Simulation summary

| formula | method | remark | result |
|---|---|---|---|
| the reaction cyclo[C(CH2CH3)(SiCl)CHCHCHCH]* → cyclo[C(CH2CH3)(Si)CHCHCHCH]* + Cl* on Ru/Si-terminated CsCl-type RuSi(110) | rev-vdW-DF2 | this method missed its lab check | forward activation barrier from the adsorbed reactant 0.86 eV |
| surface reaction CHCHCHCHC_ads → CCHCHCHC_ads + H_ads on single-crystal Ru(10-15) | rev-vdW-DF2 | this method missed its lab check | forward activation barrier from the adsorbed reactant 0.06 eV |
| dissociation of adsorbed cyclo[C(CHCH)CCCHCHCH] into cyclo[C(CHC)CCCHCHCH]* and H* on Mo(321) | RPBE//rev-vdW-DF2 | - | forward activation barrier from the adsorbed reactant 0.47 eV |
| cleavage of hydrogen from surface-bound C2H6, with C2H5 and H both staying adsorbed, on Al3Ta(110) terminated by aluminum | rev-vdW-DF2 | this method missed its lab check | forward activation barrier from the adsorbed reactant 1.61 eV; TS energy vs. gas-phase reactant 1.40 eV |